Formula & Space group & Method & Result \\
\hline
Hg$_4$S$_3$Te & Pmn2$_1$ & HSE06 hybrid DFT & formation energy from the elements -0.24 eV/atom \\
ZrVO$_4$ & Pc & HISS & max. atomic spin moment m$_s$ 0.834 μ_B \\